Simulation summary

BaH4O2Br2 in C2/c, neutral O vacancy, 36-atom cell, from the pure elements; MACE-MPA-0 (machine-learned potential); defect formation energy 3.70 eV
K2PbHgCl6 in R3, Ba substituting for K (site 2 of 2), 1 in 6; GGA-PBEsol; calculated largest spacing between adjacent energy levels near the Fermi level 1.439 eV; calculated energy of the lowest unoccupied state relative to the highest occupied state 0.142 eV